{"compound": "Y₅Co₄C₈Cl₂", "space_group": "Amm2", "method": "PBE", "formation energy [eV/atom]": -0.64}